DFT results

crystal	symmetry	theory	remark	energy of mixing from Sb2SeTe2 and Bi2SeTe2 in the R-3m structure [meV/atom]
BiSb3Se2Te4	Pm	r²SCAN+rVV10	doubtful: it includes the strain energy of another functional's geometry	2.020